Simulation summary

Ti2AlN (P63/mmc), Re migration by the interstitial mechanism by r2SCAN => magnetic moment of Re (in the lowest state) 0 μB, relaxation volume (in the lowest state) 13.1 Å³, shortest Re-Al distance (in the lowest state) 2.33 Å, shortest Re-Ti distance (in the lowest state) 2.59 Å